La₅Ni₂Zn (I4/mcm) by r²SCAN => magnetization M 0.13 μB/atom